Calculated properties

Calculations on Nb replacing W in Ta2W (space group No. 12) (substituted fraction x = 1/12) with MACE-MPA-0 (machine-learned potential) yield a substitution energy E_sub of 0.18 eV.
Calculations on ordered YTe0.5S0.5 (space group No. 160) with BLYP yield a near-Fermi-level density of states (DOS, window half-width ≈ 0.2 eV) of 0.198 states/eV per atom and an average v_F of 3.025 10⁵ m/s.
With MS-PBEl, we obtain for Au replacing Co in L12 VCo3 (substituted fraction x = 1/24) a near-Fermi-level density of states (DOS, window half-width ≈ 0.4 eV) of 0.731 states/eV per atom.
With PBEsol, we obtain for a neutral Mg-site vacancy (next to 2 La, 8 Mg and 2 Zn) in Mg4LaZn (space group No. 51) (24-atom host supercell, chemical potentials taken from the elemental phases) an E_form of 1.21 eV.